First-principles data

AM05 predicts that trigonal Al2BP3 [P3m1, No. 156] (pressure: 1.5 GPa) has a V/N of 17.4 Å³ per atom.
r2SCAN meta-GGA predicts that LaNi2Si [R-3m] has a lowest Γ-point phonon frequency excluding acoustic modes (imaginary reported as negative) of 86.83 cm-1.
evGW0@r²SCAN gives rhombohedral WMoTe4 [R3m, No. 160] a theoretical energy gap of 1.29 eV.
GGA-PBEsol gives orthorhombic TaNbAsP [Pmm2, No. 25] (-2% isotropic strain within the (001) plane) (remark: without LO-TO splitting) a highest-frequency Γ mode without LO–TO splitting of 394 cm-1.
r²SCAN-L gives cubic K2HfTeO6 [Fm-3m, No. 225] (uniaxial [001] strain of +2.4%, laterally clamped) a theoretical energy gap of 2.39 eV.
HISS+SOC predicts that stannite Cu2HgSiTe4 [I-42m] (+1% biaxial strain in the (110) plane) has a V/N of 28.2 Å³ per atom.
PBEsol+DMFT predicts that Y2Pt3PdSi2 [P3m1] (on the lattice of Y2Pt3PdGa2) has a highest long-lived on-site d-electron moment in the paramagnetic (PM) phase of 0.008 μ_B, a maximum short-time (τ = 0) d-shell moment of 0.749 μ_B and a quasiparticle mass renormalization of 1.002.
HSE06+D3(BJ) predicts that monoclinic NbOCl2Br [C2/m, No. 12] (pressure: 2 GPa) has a V/N of 21.4 Å³ per atom.
r²SCAN+D4 predicts that tetragonal RbNaCdTe2 [I-4m2, No. 119] has an enthalpy of formation of -0.95 eV/atom.
r2SCAN meta-GGA predicts that orthorhombic Au4InSn3 [Pmm2, No. 25] (remark: without LO-TO splitting) has a highest-frequency Γ mode without LO–TO splitting of 169 cm-1.
GW (G0W0 from HSE06) predicts that monoclinic InGaSTe2 [Cc, No. 9] (-1.5% isotropic strain within the (001) plane) has a theoretical minimum vertical band gap of 2.464 eV.
r2SCAN meta-GGA predicts that hexagonal Ta2CB [P-6m2, No. 187] has a V/N of 13.7 Å³ per atom.